Computed values

We ran HSE on Lu2NS in R3m (at the lattice parameters of Sc2NS) and found that its density of electronic states g(E) within roughly 0.2 eV on either side of the Fermi level is 0.304 states/eV per atom and its average Fermi velocity is 5.346 10⁵ m/s.
We ran AM05+SOC on ordered TiGa0.5Al0.5 in Fm-3m (at the lattice parameters of Sc2GaAl) and found that its density of electronic states g(E) within roughly 0.2 eV on either side of the Fermi level is 1.536 states/eV per atom, its largest local spin magnetic moment μ_spin is 0.278 μB and its largest magnitude of the atomic orbital moment μL is 0.013 μB.
When ZrScGe4 in F-43m is calculated with LDA, the density of electronic states g(E) within roughly 0.2 eV on either side of the Fermi level is 0.836 states/eV per atom.
We ran r²SCAN+SOC on Mo3Nb2Zr in P4/mmm (at the lattice parameters of TiNb2Mo3) and found that its density of electronic states g(E) within roughly 0.2 eV on either side of the Fermi level is 0.896 states/eV per atom.
We ran LDA on SrZn5 in P6/mmm (remark: doubtful) and found that its density of electronic states g(E) within roughly 0.2 eV on either side of the Fermi level is 0.318 states/eV per atom.
We ran GGA-PBEsol on cesium hexabromotungstate(V) in R-3m ((0001) biaxial strain, ε∥ = +4.5%, ε⊥ = 0) and found that its density of electronic states g(E) within roughly 0.2 eV on either side of the Fermi level is 1.355 states/eV per atom, its strain-induced change in total energy is 7.509 meV/atom and its average of the two in-plane principal stresses (tension taken as positive) is 0.584 GPa.
When Cr2Ta in Fd-3m (+1% [111] uniaxial strain) is calculated with BEEF-vdW, the density of electronic states g(E) within roughly 0.2 eV on either side of the Fermi level is 1.042 states/eV per atom, the strain-induced change in total energy is 0.951 meV/atom and the uniaxial stress (tension positive) is 2.344 GPa.
We ran HSE on BSi2Bi in I-42d and found that its density of electronic states g(E) within roughly 0.2 eV on either side of the Fermi level is 0.072 states/eV per atom.
We ran LDA on La2Co2AlSi in P4mm and found that its density of electronic states g(E) within roughly 0.2 eV on either side of the Fermi level is 0.722 states/eV per atom.
We ran rVV10 on ZrTi2S2Se4 in C2/m and found that its density of electronic states g(E) within roughly 0.2 eV on either side of the Fermi level is 0.198 states/eV per atom.
When Ru2VTiN2 in Imm2 is calculated with GGA-PBEsol, the density of electronic states g(E) within roughly 0.2 eV on either side of the Fermi level is 0.685 states/eV per atom, the direction-averaged Drude plasma frequency is 3.437 eV and the (ρλ)_avg over directions is 12.17 10⁻¹⁶ Ω m².
We ran LDA on CrPtS2 in R-3m and found that its density of electronic states g(E) within roughly 0.2 eV on either side of the Fermi level is 0.791 states/eV per atom, its average Fermi velocity is 3.011 10⁵ m/s, its DOS spin polarization near EF is 28.86 % and its largest local spin magnetic moment μ_spin is 0.522 μB.
When ZrHfN in Cmmm is calculated with HSE, the density of electronic states g(E) within roughly 0.2 eV on either side of the Fermi level is 0.332 states/eV per atom.
We ran r²SCAN+rVV10 on Ga2Ti3HfN2 in P3m1 (at the lattice parameters of HfV3Ga2N2) and found that its density of electronic states g(E) within roughly 0.2 eV on either side of the Fermi level is 0.324 states/eV per atom.
When InPt2Mg in I4/mmm is calculated with LDA, the density of electronic states g(E) within roughly 0.2 eV on either side of the Fermi level is 0.226 states/eV per atom and the average Fermi velocity is 10.68 10⁵ m/s.
When InLa7 in Fm-3m is calculated with r²SCAN, the density of electronic states g(E) within roughly 0.2 eV on either side of the Fermi level is 1.343 states/eV per atom, the GH is 15.08 GPa, the aggregate Young's modulus Y (VRH) is 38.59 GPa, the elastic constant C11 is 38.33 GPa, the elastic constant C12 is 24.55 GPa and the elastic constant C44 is 25.30 GPa.